Computed values

At the ωB97X-D3(BJ) level, the gas-phase complex formed between WCl5 and Si(OH)(CH3)(OSiH3)2 before they react to yield W(OSi(CH3)(OSiH3)2)Cl4 and HCl (doublet; second reactant: a molecular model of a silanol beside a methyl; surface modeled: a low-k organosilicate) shows a H–Cl distance (bond formed in the reaction) of 2.67 Å and a Mayer bond order of the H–Cl bond formed in the reaction of 0.02. At the DD-PBE0 on HSE06 geometries level, the Tc interstitial in silicon-I (charge -1, spin 1, about Td symmetry, nucleus: Si with 4 Si at 2.35 to 2.36 Å, 5.93 Å from the atom with the most spin, mean of 12 alike) (remark: sensitive to the k-mesh; the isotropic part lacks core polarization) shows a ²⁹Si a_iso of -6.26 MHz and a ²⁹Si anisotropic hyperfine parameter b (with A∥ = a + 2b) of -0.35 MHz. According to a collision-limit estimate on CCSD(T)//PBE0-D3(BJ), the gas-phase reaction BiH2(NCO) → BiH2 + NCO (remark: not checked against measurements) has a log10 of the upper-bound first-order rate constant (s⁻¹) in the high-pressure limit at 200 °C of -13.1, a log10 of the upper-bound first-order rate constant (s⁻¹) in the high-pressure limit at 300 °C of -7.7 and a log10 of the upper-bound first-order rate constant (s⁻¹) in the high-pressure limit at 400 °C of -4.0. According to optB88-vdW//rev-vdW-DF2, the reaction AlH2(CH3)* → AlH(CH3)* + H* on Al-terminated Al3Ta(110) (remark: the same calculation in rev-vdW-DF2 missed its lab check; the top lies below the separated reactants or products) has a forward activation barrier from the adsorbed reactant of 0.69 eV and a transition-state energy relative to the gas-phase reactant of -1.44 eV. According to PBEsol, the band of the Mo-F stretch of F bonded to Mo (one mode per cell) at the reacting site after the step O-MoF5* + H2O → O-MoF4(OH)* + HF (earlier: MoF6 binds at O-H and loses F as HF) on hydroxylated α-Al2O3(0001) surface with 15.3 bridging OH groups per nm² (1.4 nm² cell) (remark: not checked against measurements; the product may have lower forms) has an IR intensity per cell from the dynamic dipole normal to the surface of 13 km/mol. According to PBE0-D3(BJ)/SMD//B3LYP-D4, the breaking of the Si-O bond of Si(OH)2-O by H3PO4 under aqueous conditions in strained SiO2 modeled as the cyclic cluster Si(OH)2O(SiH2O) (3 further explicit waters, etchant at 1 mol/L, associative path) (remark: this method missed its lab check) has a free energy of activation ΔG_act (25 °C, max. rise from reactants or any prior minimum) of 27.2 kJ mol⁻¹ and a base-10 logarithm of the per-bond Eyring rate in s⁻¹ at 25 °C and an etchant concentration of 1 mol L⁻¹ of 8.0. According to ωB97M-V/SMD//B3LYP-D4, Si(CH3)(OSiH3)3(aq) + H2SO4(aq) → Si(CH3)(OSiH3)2(OS(O)2(OH))(aq) + SiH3(OH)(aq) (undissociated molecules at 1 mol/L in pure water, no explicit solvent) (remark: checked against only a few measurements) has a free energy of reaction ΔGr (T = 25 °C) of 14.0 kJ mol⁻¹ and a change in electronic energy on reaction of 5.3 kJ mol⁻¹. According to PBE0-D3(BJ) on r2SCAN+rVV10 geometries, one N2 molecule in amorphous SiO2 (OH/Si = 1/6, modeled as Si36O75H6) (at one cell's lowest site, centred 3.23 Å from the nearest atom of the undisturbed glass, closest contact N to O 3.16 Å) (remark: not checked against measurements; the glass is a bond-switching model) has a solution energy E_sol (gas-phase reference, negative = bound) of -0.32 eV.